Calculated properties

[r²SCAN+rVV10 on rescaled r²SCAN geometries] Ni-Al compound Ni2Al3 (space group P-3m1), Cl trapped at a vacancy of Ni (remark: not checked against measurements; the lowest interstitial has a host atom off its site, which may take a high barrier to reach; in the undisturbed crystal it would dissolve less, bind to vacancies much more strongly and perhaps move faster): log10 of the vacancy-to-host-atom ratio at which half of the chlorine is trapped at 100 °C = -19.7, log10 of the vacancy-to-host-atom ratio at which half of the chlorine is trapped at 400 °C = -10.7, log10 of the vacancy-to-host-atom ratio at which half of the chlorine is trapped at 800 °C = -6.6
[r2SCAN meta-GGA] titanium boride TiB2 (space group P6/mmm), Cl trapped at a vacancy of Ti (remark: not checked against measurements): log10 of the vacancy-to-host-atom ratio at which half of the chlorine is trapped at 100 °C = -92.9, log10 of the vacancy-to-host-atom ratio at which half of the chlorine is trapped at 400 °C = -52.1, log10 of the vacancy-to-host-atom ratio at which half of the chlorine is trapped at 800 °C = -33.2